Simulation summary

1. a Σ5(210) grain boundary in Cu with C in hole 1, in a 3-fold cell: r2SCAN ΔE_seg per defect -0.897 eV, grain-boundary free volume 0.436 Å, GB resistance-area product (RA) 0.3554 fΩ m²
2. Σ = 5 (210) CSL boundary of Cu in its second atomic arrangement with S inserted in cavity no. 2: PET-MAD (a learned potential) ΔE_seg per defect -0.662 eV, boundary energy γ 0.687 J m⁻², grain-boundary free volume 0.777 Å
3. Ru (10-11) grain boundary with substitutional O at the tight site: PET-MAD (a learned potential) ΔE_seg per defect -1.16 eV, boundary energy γ -1.01 J m⁻², grain-boundary free volume 0.687 Å
4. Σ17(410) copper grain boundary with oxygen segregated to interstitial site 1: PET-MAD (a learned potential) ΔE_seg per defect -1.03 eV, boundary energy γ 0.331 J m⁻², grain-boundary free volume 0.580 Å
5. Σ7(123) grain boundary in Mo with S at interstitial site 1 and S substituted at the tight site: PET-MAD (a learned potential) ΔE_seg per defect -1.92 eV, grain-boundary free volume 1.26 Å
6. (20-23) grain boundary in ruthenium with sulfur occupying interstice 3 and replacing the host atom at the compressed site: PET-MAD (a learned potential) ΔE_seg per defect -0.392 eV, grain-boundary free volume 1.06 Å
7. a Σ11(113) grain boundary in Mo with C in hole 1: r2SCAN ΔE_seg per defect -2.84 eV, boundary energy γ 0.662 J m⁻², grain-boundary free volume 0.352 Å, GB resistance-area product (RA) 0.8811 fΩ m²
8. copper Σ19(331) boundary with Si incorporated interstitially at position no. 1: PET-MAD (a learned potential) ΔE_seg per defect -0.0701 eV, boundary energy γ 0.831 J m⁻², grain-boundary free volume 1.10 Å
9. Ru(20-23) GB with C_i at site 3: r2SCAN (VASP, on a learned potential's structure, mesh ang: 32) ΔE_seg per defect -0.686 eV
10. Cu Σ13(320) GB with the atoms at its large-volume site and its small-volume site removed: PET-MAD (a learned potential) ΔE_seg per defect -1.17 eV, grain-boundary free volume 0.289 Å
11. a (10-12) grain boundary in Ru with its tight atom taken out, in a 2-fold cell: PET-MAD (a learned potential) ΔE_seg per defect -0.961 eV, boundary energy γ 1.34 J m⁻², grain-boundary free volume 0.222 Å
12. Σ17(334) grain boundary in W with Cl in hole 1 and Cl in hole 3 and its tight atom taken out: PET-MAD (a learned potential) ΔE_seg per defect -2.90 eV, boundary energy γ -0.692 J m⁻², grain-boundary free volume 1.29 Å